First-principles data

We ran PET-OMat-S (machine-learned potential) on Cs₂NaMnF₆ (Fm-3m) and found that its atomic volume is 17.5 A^3/atom.
When Ba3Sn2TiO9 (P4/mmm) (+0.8% biaxial strain in the (100) plane) is calculated with PBEsol, the atomic volume is 13.7 A^3/atom.
We ran PBE on CsCl-type AuZn (sheared by +3% between the [001] and [110] axes) and found that its average nearest-neighbor distance ⟨d_NN⟩ is 2.721 Å, its shortest Au nearest-neighbour distance is 2.721 Å and its maximum first-shell bond length around gold is 2.799 Å.
When BAlAsBi (P3m1) (fixed BAlAsSb cell) is calculated with PET-OMat-S (machine-learned potential), the min. optical phonon freq. at Γ (imag. as negative) is 33.43 cm^-1.